Computed values

formula, theory, shortest distance to an Nb atom at the transition state of the lowest-barrier hop [Å], "adatom height at the transition state of the easiest hop, relative to the clean surface's outermost atom [Å]", QTAIM (Bader) charge at the saddle point of the lowest-barrier hop [e], "abs(μ_spin) on the adatom (Hirshfeld, easiest-hop saddle) [μ_B]"
silver adatom on niobium (100), r²SCAN+rVV10, 2.77, 2.35, -0.53, 0.00